Computed values

With B3LYP-D4/C-PCM, we obtain for transition state 2 for aqueous-phase rupture of the Ga–N bond by HF plus H₃O⁺ in a GaF₂(H₂O)-NHGa(OH)₂(H₂O) cluster representing GaN (3 further explicit waters, etchant at 1 mol/L, its parts already together, a path on which the metal first binds the new group; at this point: Ga-N breaks and H transfer) a length of the Ga–N bond to the leaving group of 2.888 Å and an imaginary frequency (absolute value) of 170 cm-1.
Calculations on the gas-phase ligand exchange via proton transfer ScCl₃ + CH₃C(O)OH → Sc(CH₃C(O)O)Cl₂ + HCl with r²SCAN-D4//ωB97X-D3(BJ) (remark: the same calculation in ωB97M-V missed its lab check on transition metals' reaction enthalpies) yield an enthalpy change from reactants to products at 298 K of -70.2 kJ/mol.
Calculations on the gas-phase dissociative ionization e⁻ + Zr(vinyl)(NMe2)3 → Zr(vinyl)(NMe2)2 + NMe2⁺ (rearranged) + 2 e⁻ with r²SCAN-D4//ωB97X-D3(BJ) (remark: not checked against measurements) yield a 0 K thermochemical limit for the reaction of 9.50 eV.
With r2SCAN, we obtain for an O atom (bonded to 2 In and 1 Ga; 2.53 Å from the defect) at an O vacancy holding one H (charge +1; as H on metal; the missing O was bonded to 1 In, 2 Ga and 1 Zn; nearest metals Ga at 1.8 Å, Zn at 1.8 Å, In at 2.2 Å, Ga at 2.9 Å and In at 3.7 Å) in amorphous indium gallium zinc oxide with an atomic ratio of In:Ga:Zn = 2:1:1 (remark: such values missed their lab check; a learned potential made the glass; the sign means little, as η is near 1) a NQCC C_Q for ¹⁷O of -4.61 MHz and an EFG tensor asymmetry of 0.97.
Calculations on a free-standing 4.01 nm thick (110) film of RuAl (space group Pm-3m) (19 atomic layers, 300 K, current along [1-10]) with PBEsol on rescaled r²SCAN geometries (remark: not checked against measurements; a slightly lower magnetic state may exist) yield a Sharvin conductance per width GSh/W at a Fermi-level offset of -0.2 eV of 53.8 G₀/nm, a Sharvin conductance per width GSh/W at a Fermi-level offset of -0.1 eV of 52.4 G₀/nm, a Sharvin conductance per width GSh/W at a Fermi-level offset of +0.1 eV of 46.1 G₀/nm and a Sharvin conductance per width GSh/W at a Fermi-level offset of +0.2 eV of 39.5 G₀/nm.
With HSE06 ΔSCF on r²SCAN+rVV10 geometries, we obtain for a C atom (in C7H14HfN3; bonded to H, 2 C and Hf; one of 5 alike) of the adsorbed product of the step O-Hf(C5H5)(NMe2)2* + N2H4 → O-Hf(C5H5)(NMe2)(NHNH2)* + HNMe2 (earlier: HfCp(NMe2)3 binds at O-H and loses NMe2 as HNMe2) on OH-terminated α-cristobalite SiO₂(101) bearing 4.9 single Si–OH groups per square nanometer (surface concentration Γ = 0.61 nm⁻²) (remark: its lab check passed, but had no case like this; the product may have lower forms) a binding energy Eb of the carbon 1s level with respect to the vacuum level of the surface without adsorbates (calibrated to one measured line) of 290.63 eV.
With r2SCAN, we obtain for a vanadium interstitial in α-alumina (space group No. 167) (ground-state configuration along the migration path) (remark: not checked against measurements) a relaxation volume ΔV_rel of the +2 charge state, Fermi energy at the valence band edge of 14.3 Å³ and an Ω_rel for q = +2 with EF at the conduction-band minimum of 30.2 Å³.
With a mean-field microkinetic model on optB88-vdW//rev-vdW-DF2 (worse than guessing on published processes), we obtain for two-step thermal ALD of Mo on Mo(111) (first CpMo(CO)2(NO), then O₃) (doses: 10 Pa for 2 s then 100 Pa for 10 s, with 5 s purges) (remark: this model missed its lab check; the growth of metal is probably false, as such processes give oxides; the precursor already loosens a ligand as it lands; the model has no sink for the precursor's carbon, so any that stays limits growth; no sign that the precursor is stable; saturation is unsure, as dense layers rebuild the surface) an atomic layer deposition window, upper temperature (scanned 50–400 °C) of 400 °C.
Calculations on HCN(a) → CH(a) + N(a) on Ti₅Si₃(0001)-Si/Ti with rev-vdW-DF2 (remark: not checked against measurements; the program warned about an electronic state; an adsorbed atom has sunk below the surface) yield an energy of reaction with all species adsorbed separately of -2.21 eV.
With harmonic transition-state theory on RPBE//rev-vdW-DF2, we obtain for AlH(CH₃)₂* dissociating into Al(CH₃)₂* and H* on Al/Ni-terminated NiAl (110) precovered with 2.4 1-dimethylamino-2-propoxide per square nanometre (1.64 nm² cell, dmap: 1-dimethylamino-2-propoxide) (remark: the layer has a lower arrangement that the search missed; any barrier to entering the layer is left out; only an estimate, as no saddle converged) a log10 of the probability of reaction per impinging gas molecule at 300 °C, provided the layer does not block it of -3.5.
With transition-state theory on r²SCAN+rVV10, we obtain for one Ar atom on free-standing monolayer 1H-WSe2 with one Se vacancy in the upper face (remark: not checked against measurements; bonds of the sheet break open; new bonds form within the sheet; rough, by a factor of ten or more; no tunnelling) a log10(k/s⁻¹) for crossing the permeation barrier, per pore, from the gas at 1 bar and 25 °C of -145.8, a log10(prefactor/s⁻¹) for single-pore barrier crossing from the gas (p = 1 bar, T = 25 °C) of 5.5, a log10(k/s⁻¹) for crossing the permeation barrier, per pore, from the gas at 1 bar and 400 °C of -61.3 and a log10(prefactor/s⁻¹) for single-pore barrier crossing from the gas (p = 1 bar, T = 400 °C) of 5.7.
Calculations on the Nb_B defect in Al₇BN₈ (space group No. 8) (ordered alloy, chemical potentials referenced to the elemental phases) with rev-vdW-DF2 with HSE06 band edges (remark: not converged with the cell's size; not checked against measurements) yield a defect formation enthalpy with the Fermi energy at midgap of 0.49 eV and a favored charge state for the Fermi level at the gap center of 2 e.
Calculations on SiH2CH3 adsorbed on Si-terminated tetragonal MoSi2(112) precovered with 3.6 (Cp) per nm² (cell cross-section 1.65 nm^2) with rev-vdW-DF2 (remark: the layer rearranges into a higher form than its reference, and a lower one may exist; the search may have missed a lower arrangement of the layer) yield a d_min(Si–Mo), adsorbate Si to surface Mo of 2.49 Å, a shortest Si(adsorbate)–Si(surface) bond length of 2.49 Å, a d_min(H–Si), adsorbate H to surface Si of 1.64 Å, a r_max(C–H), adsorbate-internal bonds of 1.10 Å, a C–Si bond length in the adsorbate of 1.88 Å and a r_max(Si–H), adsorbate-internal bonds of 1.82 Å.
Calculations on interstitial H at the (-111) twin boundary in monoclinic HfO2 (charge -1, one solute atom per 1.32 nm²) with r2SCAN (remark: not checked against measurements; no finite-size charge correction; the two grains differ in potential) yield a segregation energy of the most favorable segregation site, with respect to an interstitial site in bulk HfO₂ (negative for binding) of -1.62 eV.
With HSE06 ΔSCF on r²SCAN geometries, we obtain for a Ga atom (with a share of the trapped electrons; neighbours O at 1.86, 1.88 and 1.91 Å; nearest metal In at 2.76 Å; 1.31 Å from the defect) at an O vacancy with one H 3.9 Å away (charge -1; as H on metal; the missing O was bonded to 2 Ga and 1 Zn; the metals nearest to the vacant site are Ga at 1.3 Å, Ga at 2.1 Å, In at 2.1 Å, Ga at 3.3 Å and Ga at 3.4 Å) in amorphous indium gallium zinc oxide with an atomic ratio of In:Ga:Zn = 1:2:1 (remark: not checked against measurements; a learned potential made the glass; metals trap two of the electrons, and in HSE06 such forms are almost never as stable as charge +1; without the cell's charged background, about 0.2 eV higher per unit of positive charge) a ΔEB(Ga 2p) with respect to the pristine-film Ga average of -0.53 eV.
With r2SCAN, we obtain for a Si dangling bond (backed by two Si and one O) near the interface of HfSiO4 on Si(001) (0.7 Å into the Si from interface 1, the upper (001) face of Si against HfSiO4, total charge 0, reaction: Si• + HCl → Si-Cl + H) (remark: one path at one site in one model; not checked against measurements) a reaction energy at infinite separation of reactants and products of 0.59 eV.
With r²SCAN ΔSCF on r²SCAN+rVV10 geometries, we obtain for a C atom (bonded to 3 H and C; one of 3 alike) of intact adsorbed tBuOH on pristine Ir(111) (surface concentration Γ = 0.98 nm⁻²) (remark: its lab check passed, but had no case like this) a C 1s binding energy (referenced to the Fermi level, calibrated to one measured line) of 284.27 eV.
With r2SCAN, we obtain for an In atom (bonded to 5 O; to 6 O without the defect; 3.09 Å from the defect) at interstitial H (charge -1; as a hydroxyl; nearest metals Ga at 2.3 Å, Ga at 2.5 Å, In at 2.6 Å, In at 3.1 Å and In at 3.2 Å) in amorphous indium gallium zinc oxide with an atomic ratio of In:Ga:Zn = 3:2:1 (remark: such values missed their lab check, which had only other elements; a learned potential made the glass; metals trap two of the electrons, and in HSE06 such forms are almost never as stable as charge +1; includes a lasting rearrangement of the glass) a C_Q(¹¹⁵In) of -347 MHz and an EFG tensor asymmetry of 0.60.
With HSE06-D3(BJ)//r²SCAN+rVV10, we obtain for the etch step (*N)2(*NH)Si(NH2) + HCl(g) → (*N)2SiCl(NH2)···*NH2 (HCl adding across the Si-N back bond (to *NH)) on Si₃N₄ (amorphous, surface NH₂: 4.3 nm⁻², surface NH: 4.3 nm⁻²) (at the Si initially bonded to N at 1.71, 1.71, 1.81 and 1.85 Å, 1.16 nm² cell) (remark: one patch of a glass that a learned potential made; one site of one small amorphous model; the surface is metastable, as it has a lower form) a calculated Eg of the thin slab before reaction, surface states included of 4.34 eV, a slab valence band maximum (VBM) including surface states, relative to vacuum, before reaction of -5.17 eV and a lowest unoccupied orbital energy of the initial slab on the absolute vacuum scale of -0.83 eV.
Calculations on an O atom (bonded to 1 In and 2 Ga; 3.70 Å from the defect) at an O vacancy holding one H (charge -1; as H on metal; the missing O was bonded to 4 In; nearest metals In at 2.0 Å, In at 2.1 Å, In at 2.3 Å, In at 2.4 Å and In at 3.8 Å) in In-Ga-O in the amorphous phase (In:Ga at. ratio 1:1) with HSE06 on r²SCAN geometries (remark: such values missed their lab check; a learned potential made the glass; it may ionize in a larger cell; metals trap two of the electrons, and in HSE06 such forms are almost never as stable as charge +1) yield a NQCC C_Q for ¹⁷O of 5.20 MHz.
Calculations on the ligand transfer F* + HCOOH → HCOO* + HF, which hands HCOO to a top In atom (originally bonded to 3 O and 3 F) on fluorinated (111)-oriented slab of bixbyite In₂O₃ with 3.4 × 10¹⁴ fluorine atoms per cm² (1.78 nm^2 surface supercell) with r²SCAN+rVV10 (remark: not checked against measurements; the reagent may bind far more strongly at the surface's O) yield a reactant adsorption energy before reaction (negative means binding) of -1.04 eV.
Calculations on an O atom (bonded to 1 Ga and 3 Zn; 3.77 Å from the defect) at interstitial H (charge -1; as H on metal; nearest metals Zn at 1.5 Å, Zn at 2.0 Å, Zn at 2.7 Å, Zn at 2.8 Å and Zn at 3.0 Å) in Ga-Zn-O in the amorphous phase (Ga:Zn at. ratio 1:5) with HSE06 on r²SCAN geometries (remark: such values missed their lab check; a learned potential made the glass; usually not the lowest form at this charge; the sign means little, as η is near 1) yield a NQCC C_Q for ¹⁷O of -3.44 MHz.
With r²SCAN+rVV10, we obtain for one N2 molecule in non-crystalline Y₂O₃ (at one cell's bottleneck, in a ring of 4 Y and 4 O atoms, centred 1.6 Å from the nearest atom of the undisturbed glass, closest contact N to O 2.19 Å, at the transition state) (remark: a learned potential made the glass; bonds of the glass change; the gas is partly an ion, which semilocal DFT favours; a lower path may be missing) a net charge of the molecule from Bader analysis of -0.34 e, a molecular bond distance d_mol of 1.140 Å, a max. atomic displ. (host atoms) of 0.95 Å and a strain energy of the glass network of 1.29 eV.
Calculations on the gas–solid reaction 5 MoO₂Cl₂(g) + 11 Si₂Cl₆(g) + 10 H₂(g) → Mo₅Si₃(s) + 19 SiCl₄(g) + 10 H₂O(g) with CCSD(T) with measured sublimation enthalpies and rev-vdW-DF2's formation energy of the solid yield a ΔH_rxn(298 K) of -16.37 eV.
With HSE06, we obtain for In_Ga–Mg_Ga in wurtzite gallium nitride (charge 0, spin 1/2, about C1 symmetry, nucleus: Ga with 4 N at 1.91 to 1.96 Å, 1.91 Å from the atom with the most spin, the 3rd highest in isotropic coupling's size of 3 such) (remark: may not be the lowest state of this charge; the cell is far too small for this state; sensitive to the k-mesh) a CQ(⁶⁹Ga) of -8.93 MHz, an asymmetry parameter of the electric-field-gradient (EFG) tensor of 0.18, a ∫(ρ↑ − ρ↓) dV over the atom's Voronoi cell of -0.003 electrons, a s contribution to the site's PAW-sphere spin magnetisation of -0.002 electrons, an integrated p spin density inside the atomic PAW sphere of -0.002 electrons and an integrated d spin density inside the atomic PAW sphere of 0.004 electrons.
With HSE06 on r²SCAN geometries, we obtain for an In atom (bonded to 6 O; 2.69 Å from the defect) at an O vacancy (charge +2; the missing O was bonded to 4 In; nearest metals In at 2.2 Å, In at 2.4 Å, In at 2.7 Å, In at 2.8 Å and In at 3.5 Å) in amorphous indium gallium zinc oxide with an atomic ratio of In:Ga:Zn = 10:1:1 (remark: such values missed their lab check, which had only other elements; a learned potential made the glass) a C_Q(¹¹⁵In) of -139 MHz.
Calculations on the reaction O(g) → O(surface) on initially bare Ag(100), after adsorbing 24.1 O per nm² (1.33 nm² cell) with rev-vdW-DF2//r²SCAN+rVV10 (remark: r2SCAN+rVV10 missed its lab check; a rebuilt layer, which a real surface needn't reach; the slab may be too thin) yield a mean differential reaction energy over the range from zero to this coverage of -3.48 eV.
With PBEsol on HSE06 geometries, we obtain for W on Al's site in wurtzite AlN (space group P63mc) (charge -1, spin 2, about Cs symmetry, nucleus: W with 4 N at 2.03 to 2.17 Å, part of the defect and with the most spin) (remark: sensitive to the k-mesh) a ∫(ρ↑ − ρ↓) dV over the atom's Voronoi cell of 2.292 electrons.
Calculations on an O vacancy with added 2 H near the interface of HfO2 on GaN(0001) (0.8 Å into the amorphous HfO2 from interface 1, the Ga face, (0001), of GaN against HfO2) with r2SCAN (remark: one site in one model; a metastable level in HSE06; the passivant doesn't stay bonded at the defect; includes a wider rearrangement of the stack; the same calculation in HSE06 missed its lab check) yield an energy of the +4/+3 transition level relative to the valence-band edge of GaN of 0.91 eV and an energy of the +1/0 transition level relative to the valence-band edge of GaN of 0.01 eV.
With r²SCAN+rVV10, we obtain for the reaction B-O + H2 → B-H + H-O of one molecule with one B-O bond in borosilicate glass with an atomic ratio B:Si = 4:15 (modeled as Si₃₀B₈O₇₂) (unreacted molecule beside a typical bond of length 1.36 Å, where the B under attack has 3 O neighbors and the departing O has 1 B and 1 Si, at 149° to the bond) (remark: the glass is a bond-switching model) a leaving-group distance d(B–O_lg) at the attacked B of 1.36 Å, a distance between the attacked B and the attacking H of the molecule of 3.24 Å, a d(H_attacking–H_transferred) of 0.74 Å and an O(leaving)–H(transferred) distance of 2.79 Å.
Calculations on cation-codoped polar orthorhombic Hf₀.₅Zr₀.₅O₂ containing Al (12.5% of cation sites) and W (6.25% of cation sites) (no applied stress, one quasirandom Hf₁₃Zr₁₃Al₄W₂O₆₄ supercell, single-domain homogeneous reversal, Pbcm-mediated, O crossing from one side of the cation planes to the other) with LDA (remark: the same calculation in r2SCAN+rVV10 missed its lab check; real films switch at far lower fields) yield a homogeneous-switching coercive field from the path's steepest slope, forward of 15.9 MV/cm and an Ec,int from the path's maximum slope, backward direction of 15.1 MV/cm.
Calculations on the band of the umbrella of CH3 bonded to Al (2 modes per cell) at the reacting site after the step O-H* + AlMe3 → O-AlMe2* + CH4 on a-InGaZnO₄ terminated by OH at an areal density of 6.9 nm⁻² (supercell cross-section 1.2 nm²) with rev-vdW-DF2 (remark: such values missed their lab check in r2SCAN+rVV10; one small patch, and a learned potential made the glass; the product may have lower forms) yield an intensity-weighted average harmonic wavenumber of 1164 cm-1.